First-principles data

## vacuum-separated ZrO2 (111) slab containing 5 cation layers and constructed from the monoclinic structure (space group P21/c), with 2 NH in place of 2 O per face in a 49 Å² surface unit cell
r²SCAN on r²SCAN+rVV10 geometries results
remark: not checked against measurements; sensitive to the arrangement of H
absolute vacuum-level difference between the two surfaces: 0.00 eV

## amorphous InGaZnO4, Zn atom (neighbours O at 1.95, 1.97, 2.11 and 2.14 Å; nearest metal Zn at 2.74 Å; 2.6 Å from the defect) at an O vacancy (charge +1; the missing O was bonded to 1 Ga and 2 Zn; nearest metals Zn at 1.8 Å, Zn at 2.6 Å, Ga at 3.5 Å, Zn at 3.6 Å and Zn at 3.6 Å)
LAK on r²SCAN geometries results
remark: a learned potential made the glass; it may ionize in a larger cell; this form is never the stable one in HSE06
integrated s spin density within the atom's PAW sphere: 0.017 electrons
p spin population ρ_p inside the atom's PAW sphere: 0.023 electrons
d spin density integrated over the atom's PAW sphere: 0.022 electrons

## free pair of neutral tin and bismuth atoms, lowest state identified, negative values mean the bismuth end is negative
scalar-relativistic r²SCAN results
electric dipole moment μ(r = 0.4 Å): -1.39 D
electric dipole moment μ(r = 0.45 Å): 1.13 D
electric dipole moment μ(r = 0.5 Å): 3.28 D
electric dipole moment μ(r = 0.6 Å): 0.91 D
electric dipole moment μ(r = 0.7 Å): 0.26 D
electric dipole moment μ(r = 0.8 Å): 1.27 D

## gaseous Ga2(NMe2)4(Me)2 in the saturated vapor over solid Ga2(NMe2)4(Me)2, crystalline molecular solid, P21/c, 4 formula units per primitive unit cell, crystallographic disorder removed in the model
PBE0-D4//rev-vdW-DF2 results
remark: the same calculation in rev-vdW-DF2 missed its lab check on differences between like compounds; melting and decomposition are ignored; this method overstates metal-organics' vapor pressures, on average over tenfold
mole fraction at the temperature giving a vapor pressure of 1 Torr: 1

## S segregated at the Σ9 (221)[1-10] symmetric tilt grain boundary in fcc Cu, areal solute density 1/0.77 nm⁻²
RPBE results
remark: only its sign in r2SCAN was checked against measurements
Rice-Wang embrittlement energy per solute atom, signed negative for embrittlers and positive for cohesion enhancers, solute at its lowest-energy site on either fracture surface: -1.55 eV

## In3AlAs4 (space group P-43m), interstitial Si, an ordered alloy
DD-RSH-CAM results
remark: a lower state may be missing; spin-orbit coupling matters here, and is left out; this method missed its lab check
transition level ε(2+/0) measured from the VBM: 1.12 eV
transition level ε(2+/0) measured down from the CBM: 0.04 eV

## atomic Al adsorbed on Al-terminated θ-CuAl2(001) precovered with 10.9 Al per nm², A = 1.46 nm²
rev-vdW-DF2 results
remark: an adsorbed state may be short-lived
shortest Al-Al bond length at the adsorbate/surface interface: 2.69 angstrom

## hexagonal GaN (P63mc) in which Mg substitutes for 1.39% of the Ga (dopant concentration 6.1×10²⁰ cm⁻³), neutral dopants in a periodic supercell, undoped r2SCAN lattice parameters, without SOC
LAK on r²SCAN geometries results
remark: the same calculation in HSE06 missed its lab check
energy upshift ΔE of the fundamental absorption edge: 0.159 eV
optical (conductivity) effective mass of holes: 1.61 mₑ
ω_p (unscreened): 0.723 eV

## gas-phase dissociation Ti(C5Me5)(OMe) → Ti(OMe) + C5Me5
r²SCAN-D4//ωB97X-D3(BJ) results
remark: not checked against measurements; a ground state's spin is unsure
bond dissociation energy D_0: 4.18 eV

## wurtzite AlN doped with 16.7% Lu on the cation sites, (0001) thin film under -1% biaxial strain, one quasirandom Al40Lu8N48 supercell
r²SCAN+rVV10 results
remark: this method missed its lab check
piezoelectric coupling coefficient k_t^2: 8.2 %

## an adlayer of AlCl on Ir(111), 1.03 nm² cell
r²SCAN+rVV10//rev-vdW-DF2 results
remark: not checked against measurements; at best metastable in rev-vdW-DF2
mean adsorption energy per adsorbate at 12.6 per nm² (negative values mean binding): -3.42 eV

## Si(nPr)Cl3 adsorbed on bare TiN(100), coverage 0.86 per nm², reacted: split into SiC3H7Cl2 (on Ti) and Cl (on Ti), 1 Si-Cl bond opened
vdW-DF2 results
remark: the same calculation in r2SCAN+rVV10 missed its lab check; other products may be lower
E_ads for reactive adsorption from the gas phase (negative if exothermic): -2.31 eV

## adsorbed cyclo-CH(CH2CH3)CH2CH2CH2CH2CH2 on the (10-11) surface of ruthenium
rev-vdW-DF2 results
remark: this method missed its lab check on binding energies
ΔG_ads (harmonic approximation, 200 °C, 10 Pa): 0.22 eV
ΔG_ads (harmonic approximation, 300 °C, 10 Pa): 0.47 eV
ΔG_ads (harmonic approximation, 400 °C, 10 Pa): 0.73 eV

## amorphous In-Ga oxide (In:Ga = 2:1), In atom (bonded to 5 O at 2.06 to 2.20 Å), defect-free, quenched sample 2
DFT (r2SCAN) results
remark: such values missed their lab check, which had only other elements; a learned potential made the glass
C_Q (e²qQ/h) of ¹¹⁵In: 177 MHz
η_Q: 0.56

## α-quartz silica, arsenic–germanium defect pair (As_Si–Ge_Si), charge 0, spin 1/2, about C1 symmetry, nucleus: O with 1 Si at 1.62 Å and 1 As at 1.74 Å, 1.74 Å from the atom with the most spin
DD-PBE0 on HSE06 geometries results
remark: this charge is never the stable one
¹⁷O Fermi contact term: -47.3 MHz
anisotropic ¹⁷O hyperfine coupling constant b (A∥ = a + 2b): -4.31 MHz
quadrupolar coupling constant χ of oxygen-17: -8.16 MHz
integrated spin magnetization in the atom's Voronoi volume: 0.023 electrons

## amorphous In-Ga-Zn-O (In:Ga:Zn = 5:1:3), O atom (bonded to 3 In; 3.42 Å from the defect) at an O vacancy (charge 0; the missing O was bonded to 3 In and 1 Zn; nearest metals In at 1.7 Å, In at 1.9 Å, Zn at 2.2 Å, In at 2.7 Å and In at 3.5 Å)
DFT (r2SCAN) results
remark: not checked against measurements; a learned potential made the glass; with the core hole its sign may differ
initial-state O 1s binding energy relative to the average for oxygen in the defect-free film: -0.15 eV
initial-state O 1s core-level shift (CLS) from the same atom's binding energy in the pristine structure: -0.11 eV

## fluorinated wurtzite ZnO(10-10), with 11.9 F per nm², ligand transfer F* + Si(CH3)3(NMe2) → NMe2* + SiF(CH3)3, which hands NMe2 to a top Zn atom (originally bonded to 4 F and 1 O), 1.34 nm² cell
rev-vdW-DF2//r²SCAN+rVV10 results
remark: not checked against measurements; its electronic state is in doubt; the path was followed in a higher electronic state; the surface is metastable, as it has a lower form
energy of the adsorbed products relative to the separated reactants, before desorption: -0.59 eV

## bare ruthenium(0001) versus amorphous HfO2, OH coverage 6.7 nm⁻², initial uptake of tetrakis(dimethylamido)hafnium after the inhibitor benzaldehyde (100 Pa; a full layer wherever it stays), precursor pressure at the surface 10 Pa
transition-state theory on optB88-vdW//r²SCAN+rVV10 (no better than guessing on published processes) results
remark: r2SCAN+rVV10 missed its lab check on sticking probabilities; first steps on ideal surfaces, not a film's selectivity; one patch of a glass that a learned potential made; this approach missed its lab check on selectivity; uptake on Ru(0001) may be too high
base-10 logarithm of the uptake rate on Ru(0001) relative to HfO2 at 150 °C: -1.6
base-10 logarithm of the uptake rate on Ru(0001) relative to HfO2 at 250 °C: -3.3
base-10 logarithm of the uptake rate on Ru(0001) relative to HfO2 at 350 °C: -4.4

## antiparallel bilayer PtS2 sliding from AbC AcB to AbC BaC stacking, under a normal load of 8 GPa, stacking sequence read from the bottom, uppercase = anion
rev-vdW-DF2 results
remark: not checked against measurements
fixed lattice constant (a = a_monolayer): 3.547 angstrom
change in the electrostatic potential rise from the vacuum below to the vacuum above: -360.8 mV
switchable 2D polarization (half the absolute change in out-of-plane dipole moment per unit area): 1.597 pC/m
monolayer 2D elastic constant C11: 86.3 N/m
monolayer 2D elastic constant C12: 23.8 N/m

## Si(100)-(2×1), with one H on each dimer atom, C atom (in C5H3F6O2; bonded to 2 C and O) of reacted hexafluoroacetylacetone (enol) (turned into C5H3F6O2 (with H from the slab, on Si)), coverage 0.85 per nm²
r²SCAN on r²SCAN+rVV10 geometries results
remark: other products may be lower
ground-state partial charge on C from Bader analysis: 0.44 e
Bader charge of C with the core hole (hole charge included): -0.53 e
core-hole-induced increase in the adsorbate's Bader electron count (overestimates CT): 0.10

## wurtzite GaN doped with 41.7% Y on the cation sites, σ = 0, monodomain, single SQS configuration, Ga28Y20N48
DFT (PBEsol) results
remark: not checked against measurements
elastic constant C11: 207 GPa
elastic constant C12: 118 GPa
elastic constant C13: 114 GPa
elastic constant C33: 174 GPa
elastic constant C44: 55 GPa

## gas-phase dissociative electron attachment e⁻ + Ga(allyl)Me → GaMe + allyl⁻
CCSD(T)//ωB97X-D3(BJ) results
remark: not checked against measurements
thermochemical onset at 0 K: 0.31 eV

## niobium ruthenium boride (Nb3Ru5B2) (space group P4/mbm, tetragonal), crystal structure from r2SCAN
LAK results
resistivity–mean free path product for transport along a, constant-λ approximation: 101 ×10⁻¹⁶ Ω m²
c-axis ρ₀λ figure of merit in the constant-mean-free-path approximation: 14.3 ×10⁻¹⁶ Ω m²
ρ×λ figure of merit (constant mean free path, from the isotropic average of the conductivity tensor): 33.5 ×10⁻¹⁶ Ω m²

## gaseous NbI, name: niobium monoiodide
ωB97M-V//ωB97X-D3(BJ) results
ΔE_relax (cation, neutral geometry → cation geometry): -0.05 eV

## wurtzite AlN doped with 41.7% Gd on the cation sites, fully relaxed Al28Gd20N48 supercell, one special quasi-random structure
r²SCAN+rVV10 results
mean in-plane Born effective charge of Al (plane normal to c): 2.66 e
mean BEC of Al along c: 2.77 e
mean in-plane Born effective charge of Gd (plane normal to c): 3.20 e
mean BEC of Gd along c: 3.33 e
mean in-plane Born effective charge of N (plane normal to c): -2.89 e
mean BEC of N along c: -3.00 e

## wurtzite gallium nitride (space group P63mc, hexagonal), oxygen–fluorine defect pair (O_N–F_i), charge 0, atom: Ga with 1 F at 1.89 Å and 3 N at 1.91 to 1.93 Å, 1.9 Å from the defect
HSE06 ΔSCF on r²SCAN geometries results
remark: such values missed their lab check, which had only other elements
Ga 2p core-level binding energy shift from the defect-free crystal: 0.58 eV

## Si0.5Ge0.5(100)-(2×1) slab with one H adsorbed on each atom of the surface dimers, reaction Ge-H* + SiH2Cl2 → Ge-Cl* + SiH3Cl, 1.22 nm² surface unit cell, gas-phase pressure of 10 Pa
transition-state theory on r²SCAN+rVV10 results
remark: this method missed its lab check on sticking probabilities; one random arrangement of the alloy
Arrhenius activation energy for reaction from the adsorbed state (250 °C): 1.36 eV
log10 of the first-order pre-exponential factor for reaction of the adsorbed species in s⁻¹ at 250 °C: 12.3
log10(k/s⁻¹) from the adsorbed state at 250 °C: -0.8
log10 of the reverse rate constant in s⁻¹ at 250 °C: 1.0
log10 of the fraction of impinging molecules that react at 250 °C: -14.6

## gas-phase reaction SeCl(NCO) → SeCl + NCO
r²SCAN-D4//PBE0-D3(BJ) results
remark: not checked against measurements
bond dissociation enthalpy at 298 K: 235.7 kJ/mol

## Cu_6 supported on non-terminated Ge(100) with a p(2×2) buckled-dimer structure, lowest-energy non-flat-lying structure
r²SCAN+rVV10 results
remark: an atom lies within the surface
minimum Cu-Cu interatomic distance in the cluster: 2.38 angstrom
shortest adsorbate–Ge(surface) distance: 2.37 angstrom
overall charge state of the cluster from Bader charge analysis: 0.34 e
net Hirshfeld spin moment of the cluster: 0.0 μ_B
metal–support adhesion energy of the whole cluster, with the free cluster held in its adsorbed shape (positive if bound): 10.33 eV

## amorphous Al2O3 surface with OH at an areal density of 7.2 nm⁻², C atom (bonded to 3 H and C) of intact adsorbed BuOH, at a coverage of 0.90/nm²
r²SCAN+rVV10 results
remark: one small patch, and a learned potential made the glass; the surface is metastable, as it has a lower form
d(C–H): 1.09 angstrom
bonded C–C distance: 1.52 angstrom
height h above the top non-H atom of the adsorbate-free slab: 0.8 angstrom

## free pair of neutral arsenic and xenon atoms, lowest-energy spin-unrestricted solution found
scalar-relativistic r²SCAN results
⟨S²⟩ at 0.7 Å: 3.76
⟨S²⟩ at 0.8 Å: 0.77
⟨S²⟩ at 0.9 Å: 0.76
⟨S²⟩ at 1 Å: 0.76
⟨S²⟩ at 1.1 Å: 0.76
⟨S²⟩ at 1.2 Å: 0.76

## the gas-phase dissociative electron attachment e⁻ + InCl2(AsH3) → InCl(AsH3) + Cl⁻
r²SCAN-D4//ωB97X-D3(BJ) results
remark: not checked against measurements
thermochemical onset at 0 K: -1.31 eV